First-principles data

The (Al$_{\mathrm{Ti}}$–F$_{\mathrm{O}}$) defect complex in tetragonal strontium titanium trioxide (space group No. 140) (charge +1, spin 1/2, on the O site with 4 Sr and 2 Ti at a mean 2.49 Å, about C1 symmetry, nucleus: Sr with 11 O at 2.68 to 2.82 Å and 1 F at 2.94 Å, 2.72 Å from the atom with the most spin) was studied in HSE06 (remark: some of the distortion may be the host's own; the isotropic part lacks core polarization), where its ⁸⁷Sr A-tensor principal component with the smallest absolute value equals 4.89 MHz, its intermediate-magnitude principal value of the ⁸⁷Sr hyperfine tensor equals 5.42 MHz and its largest-magnitude principal value of the ⁸⁷Sr hyperfine tensor equals 6.28 MHz.